First-principles data

Crystal  System  Theory  Remark  ΔBE(Ga 2p) relative to the Ga mean in the defect-free film [eV]
amorphous In-Ga-Zn oxide (In:Ga:Zn = 2:3:1)  Ga atom (neighbours O at 1.88, 1.92 and 1.95 Å; H at 1.51 Å; nearest metal Ga at 3.05 Å; 1.51 Å from the defect) at an O vacancy holding one H (charge -1; as H on metal; the missing O was bonded to 2 In and 2 Ga; nearest metals In at 1.6 Å, In at 2.1 Å, Ga at 2.2 Å, Ga at 2.3 Å and Zn at 3.4 Å)  r2SCAN ΔSCF  not checked against measurements; a learned potential made the glass; metals trap two of the electrons, and in HSE06 such forms are almost never as stable as charge +1; without the cell's charged background, about 0.2 eV higher per unit of positive charge  0.14
amorphous InGaO_x (In/Ga = 1/5)  Ga atom (with a share of the trapped electrons; neighbours O at 1.90, 1.95 and 2.04 Å; nearest metal In at 2.66 Å; 2.61 Å from the defect) at interstitial H (charge -1; as a hydroxyl; nearest metals Ga at 2.4 Å, Ga at 2.6 Å, Ga at 2.7 Å, Ga at 2.7 Å and Ga at 2.8 Å)  r2SCAN ΔSCF  not checked against measurements; a learned potential made the glass; metals trap two of the electrons, and in HSE06 such forms are almost never as stable as charge +1; without the cell's charged background, about 0.2 eV higher per unit of positive charge  -0.11
amorphous InGaO_x (In/Ga = 2/1)  Ga atom (neighbours O at 1.80, 1.80, 1.86 and 1.88 Å; nearest metal In at 2.91 Å; 2.94 Å from the defect) at an O vacancy (charge +2; the missing O was bonded to 1 In and 2 Ga; nearest metals Ga at 2.6 Å, In at 2.7 Å, In at 2.9 Å, Ga at 2.9 Å and Ga at 3.5 Å)  HSE06 ΔSCF on r2SCAN geometries  not checked against measurements; a learned potential made the glass; includes a lasting rearrangement of the glass; without the cell's charged background, about 0.2 eV higher per unit of positive charge  -0.19